compound; space group; system; method; result
CdBeSSe; P3m1, no. 156; -3.6% biaxial strain in (0001), no Poisson relaxation; DFT-PBEsol; "average nearest-neighbor distance ⟨dNN⟩ 2.239 Å; shortest Be–X distance (X in the first shell) 2.162 Å; largest Be–ligand distance in the first coordination shell 2.192 Å"
scandium aluminum carbide Sc3AlC; Pm-3m, no. 221; at the lattice parameters of Ti3AlC; DFT-PBEsol; "average nearest-neighbor distance ⟨dNN⟩ 2.242 Å; average of the 2 shortest interatomic distances from the Sc site 2.071 Å"